First-principles data

Q: What does rev-vdW-DF2 give for the reaction cyclo[C(C(C)(CH3))CHCHC(CO)CHCH]* → cyclo[C(C(C)(CH2))CHCHC(CO)CHCH]* + H* on Ru(10-11)?
A: The carbon-hydrogen distance in the activated complex (bond being broken) is 1.44 Å, the modulus of the imaginary harmonic frequency of the transition structure on a rigid slab is 799 cm^-1, the net Bader charge of the adsorbate at the transition state is -1.66 e and the ΔZPE‡ (forward) is -0.16 eV.